Crystal	Space group	System	Method	Remark	Maximum zone-center phonon frequency (no LO-TO splitting) [1/cm]
Al1 Nb1 O4	P-4m2	at a pressure of 5 GPa	PET-OMAD-S (machine-learned potential)	without LO-TO splitting	740